Simulation summary

formula, space group, case, functional, remark, result, measured
CdZnO2, Cm, "(010) surface, 8.5 Å film", PBEsol, -, IP 5.9 eV, -
monoclinic ordered Cd0.6Hg0.2Zn0.2Te (010), "Cm, monoclinic", 4.5 Å thick layer, r2SCAN, doubtful: it includes the strain energy of another functional's geometry, E_surf 0.2 J/m2, -
triclinic ordered Zr0.25Ti0.75O2, "P1, triclinic", -, HSE06, "doubtful: the cells may differ in a second way, such as a distortion that only some of them made, so their differences needn't come from the stated change", calculated electronic band gap 3.8 eV, -
rock-salt LiF (001), -, 16.0 Å thick layer, rSCAN, -, IP 8.2 eV, "LiF (Fm-3m): ionisation energy 12 eV (photoemission threshold, Eg + Ea)"
CuPt-ordered InGaAs2, R3m, -, PBE+D3(BJ), doubtful: it includes the strain energy of another functional's geometry, enthalpy of formation -0.2 eV per atom, -
moissanite-6H (SiC), -, "Ga on the Si site (site 3 of 3), 1 of 24 replaced", PBE, -, substitutional energy 2.5 eV, -
monoclinic Co1 Pt1 (001), "C2/m, monoclinic", 17.7 Å thick layer, PBEsol, -, vacuum work function 5.3 eV, -
ordered Hf0.5Zr0.5O2, -, "(010) surface slab, ≈10-Å-thick layer with the outermost O substituted by Se, indices in the ordered crystal's lattice basis", LDA, -, E_vac − E_CBM 4.8 eV, -
orthorhombic Si1 Ti1, "Cmmm, orthorhombic", "Nb on the Ti site, 1 of 16 replaced", PBE, -, substitutional energy 0.4 eV, -
Ni4Co3Pt, P4/mmm, "Cu substituting for Ni (next to 4 Co, 4 Ni and 4 Pt), 25% Cu", PBEsol, -, "near-Fermi-level density of states (DOS, window half-width ≈ 0.4 eV) 1.198 states/eV per atom; spin polarisation near the Fermi level -63.10 %; net spin magnetisation per cell 7.048 μ_B; largest local spin magnetic moment μ_spin 1.711 μ_B", -
trigonal As2 Ga2 In1 N1, "P3m1, trigonal", "neutral In-on-Ga antisite (next to 4 As), relative to the pure elements, supercell of 24 atoms", PBE, doubtful: it includes the strain energy of another functional's geometry, ΔEf 1.0 eV, -
trigonal C1 Hf1 N2 Nb2, "P-3m1, trigonal", "Zr on the Hf site, 1 of 4 replaced", PBE, -, "near-Fermi-level density of states (DOS, window half-width ≈ 0.4 eV) 0.356 states/eV per atom", -
monoclinic Ca5 La3 Sr6, "Pm, monoclinic", -, WC, -, calculated electronic band gap 0.0 eV, -
cubic Sn1 Te2 (001), "Pa-3, cubic", 11.2 Å thick layer, LDA, doubtful, vacuum work function 4.4 eV, -
monoclinic Ca2 Ge1 O4, "P21/c, monoclinic", "Cl on the O site (site 2 of 4), 1 of 16 replaced", r2SCAN, doubtful: it includes the strain energy of another functional's geometry, substitutional energy 3.7 eV, -
KLiAu2S2, Amm2, "(010) surface, 14.7 Å film", PBEsol, doubtful: it includes the strain energy of another functional's geometry, E_surf 0.1 J/m2, -
orthorhombic As1 Ru1 Sb1, "Pmn21, orthorhombic", "Pb on the As site, -1% biaxial strain in the (010) plane (indexed on the ordered cell), 1 in 8", PBE, -, "length of lattice vector a 3.092 angstrom; b-axis length 6.605 angstrom; lattice constant c 5.693 angstrom; doped-site bond distance d_avg, averaged over the 4 nearest neighbours 2.732 angstrom; relative variation of the volume per atom 1.185 %", -
Heusler LiAg2Sn, -, "neutral Li-on-Ag antisite, relative to the pure elements, supercell of 32 atoms", PBEsol, doubtful, ΔEf -0.5 eV, -
AuCu3-type LaPd3 (111), -, 7.2 Å thick layer, optB88-vdW, -, E_surf 1.3 J/m2, -
PtNiSi2, Pmc21, "(110) surface, 8.8 Å film", PBEsol, -, "near-Fermi-level density of states (DOS, window half-width ≈ 0.2 eV) 0.359 states/eV per atom", -
hexagonal Ge2 Pd12 Si3 Zr1, "P-6, hexagonal", -, r2SCAN+rVV10, doubtful: it includes the strain energy of another functional's geometry, enthalpy of formation -0.6 eV per atom, -
2H delafossite CuAlO2 (11-20), -, 7.2 Å thick layer, PBEsol, -, IP 4.8 eV, -
orthorhombic Co1 Ni1 Si4 (100), "Pmmn, orthorhombic", 7.5 Å thick layer, PBEsol, -, vacuum work function 5.1 eV, -
η2-AlCu (100), "C2/m, monoclinic", 4.0 Å thick layer, r2SCAN, -, "near-Fermi-level density of states (DOS, window half-width ≈ 0.2 eV) 0.421 states/eV per atom", -